{"compound": "bond-breaking step HCHO* → HCO* + hydrogen adatom on molybdenum (110) with a preadsorbed CH2CHCHCH2 density of 1.8 nm⁻²", "system": "1.12 nm² cell", "method": "optB88-vdW//rev-vdW-DF2", "remark": "the same calculation in rev-vdW-DF2 missed its lab check on clean surfaces' barriers; the layer has a lower arrangement that the search missed; any barrier to entering the layer is left out", "E_a,app (from the gas-phase reactant) [eV]": -1.99}
{"compound": "CH3CH2I* dissociation to C2H5* + I* on O/Ru(0001) with 9.8 O atoms/nm²", "system": "1.02 nm² cell", "method": "RPBE//rev-vdW-DF2", "remark": "a structure isn't fully relaxed; any barrier to entering the layer is left out", "E_a,app (from the gas-phase reactant) [eV]": 0.62}
{"compound": "the reaction Rh(acac)(cod)* → Rh(cyclo[CH2CH2CHCHCH2CHCHCH])(acac)* + H* on Rh(111) precovered with 23.5 B per nm²", "system": "1.57 nm² cell, acac: acetylacetonate, cod: 1,5-cyclooctadiene", "method": "optB88-vdW//rev-vdW-DF2", "remark": "the same calculation in rev-vdW-DF2 missed its lab check on clean surfaces' barriers; the layer has a lower arrangement that the search missed; the surface itself rearranges; the search may have missed a lower arrangement of the layer", "E_a,app (from the gas-phase reactant) [eV]": -0.90}